First-principles data

Mo$_3$O$_8$(NO$_3$)$_2$ (space group Imm2) by HSE06 → calculated bandgap 3.14 eV
Cs8PbSn3Te12 (space group P1) by HSE06+D3 → atomic volume 43.5 A^3/atom
Mg3Pt3Au2B (space group Pmc21), (010) surface by r²SCAN → specific surface energy 0.90 J m⁻²
ZnAlPSe (space group R3m) by r²SCAN+rVV10 → calculated bandgap 2.41 eV
Sr$_{10}$V$_6$O$_{25}$ (space group P$\bar{6}$), (0001) surface plane by r²SCAN+rVV10 (remark: may be polar) → specific surface energy 0.80 J m⁻²
ScAl31N32 (space group P-43m) by r²SCAN → modulus of rigidity (G) 126 GPa, elastic modulus 313 GPa
zinc selenite (space group Pnma) by r²SCAN+rVV10 → modulus of rigidity (G) 50 GPa, elastic modulus 130 GPa
AgCu$_2$SbS$_4$ (space group I$\bar{4}$2m) by r²SCAN+rVV10 → ρ 4.90 g/cm3, ΔE vs. competing phases 27 meV per atom, E$_{coh}$ 3.57 eV per atom, density of states at the Fermi level 0.00 per eV per atom
CaHgF$_4$ (space group P4/mmm) by r²SCAN+rVV10 → B$_0$ 101 GPa
Gd$_8$Ti$_7$O$_{24}$ (space group P$\bar{1}$) by HSE06 → calculated bandgap 0.85 eV
RaYPd4Ge2Si2 (space group P4/mmm), (001) surface by r²SCAN → specific surface energy 0.73 J m⁻²
Hf4Zr8C8S5 (space group R3m), (0001) surface by r²SCAN → workfunction 6.72 eV
L12 VIr$_3$, (111) surface plane by RPBE → DFT-RPBE adsorption energy E$_{ads}$ of H -0.57 eV, RPBE E$_{ad}$(OH) -0.22 eV, ΔE(*H) − ΔE(*OH) (GGA-RPBE) -0.35 eV
MgZr$_2$N$_3$ (space group Immm) by r²SCAN → magnetic moment per atom 0.00 μB per atom
K$_3$ScF$_6$ (space group C2/c), no spin by r²SCAN+rVV10 → atomic volume 16.0 A^3/atom
Ga$_2$GeTe$_2$ (space group P$\bar{3}$m1) by r²SCAN+rVV10 → magnetic moment per atom 0.00 μB per atom
Sc(O$_2$)(OH)·3H$_2$O (space group Cm) by r²SCAN+rVV10 → magnetic moment per atom 0.00 μB per atom
ScInSe$_2$ (space group P6$_3$/mmc), start: r²SCAN by GW (G₀W₀@r²SCAN) → calculated bandgap 0.80 eV
SrZrO3 (space group Pnma), (010) surface by r²SCAN → specific surface energy 1.33 J m⁻²
Ac2MgSiN4 (space group I-4) by r²SCAN+rVV10 → modulus of rigidity (G) 36 GPa, elastic modulus 98 GPa
zinc blende cadmium selenide (space group F$\bar{4}$3m) by r²SCAN → ΔH$_f$ -0.77 eV per atom; vs lab value: CdSe (α, P63mc): formation enthalpy -136.6 kJ/mol (298.15 K, emf)
Ti$_4$Al$_3$Si$_5$ (space group Amm2) by r²SCAN → atomic volume 14.7 A^3/atom
LaBO3 (space group Pnma) by HSE06 → calculated smallest direct gap 6.72 eV
Ca$_4$HfN$_4$ (space group Cmcm) by r²SCAN → magnetic moment per atom 0.00 μB per atom